Simulation summary

When a Si dangling bond (backed by three C) with Sb in place of the Si (charge +1; spin moment 1 μB; 0.5 Å into the 4H-SiC from the interface at the Si face (0001) of 4H-SiC; nearest its centre are Sb at 0.0 Å, C at 2.1 Å and C at 2.1 Å) in a stack of SiO2 on the {0001} faces of 4H-SiC is calculated with PBEsol on HSE06 geometries (remark: atoms' shifts narrowly missed their lab check; one small model of the interface), the mean defect-induced chemical shift of the carbon 1s binding energy (initial state, 2 atoms, lower-valued of 2 environments at 2.1 Å from the defect centre) is 0.99 eV, the defect-induced chemical shift of the carbon 1s binding energy (initial state, one atom, higher-valued of 2 environments at 2.1 Å from the defect centre) is 1.11 eV, the O 1s ΔBE due to the defect (initial state, single atom, r = 2.9 Å from the defect centre) is 0.89 eV, the O 1s ΔBE due to the defect (initial state, single atom, r = 3.0 Å from the defect centre) is 0.59 eV, the mean defect-induced chemical shift of the silicon 2p binding energy (initial state, 3 atoms at 3.1 Å from the defect centre) is 0.44 eV and the O 1s ΔBE due to the defect (initial state, single atom, r = 3.1 Å from the defect centre) is 0.56 eV.